Calculated properties

Compound & Symmetry & Case & Functional & Magnetic moment [μB/atom] \\
\hline
Ba2CuGe2O7 & P-421m & (100) surface, 4.2 Å film & PBEsol+U & 0.08 \\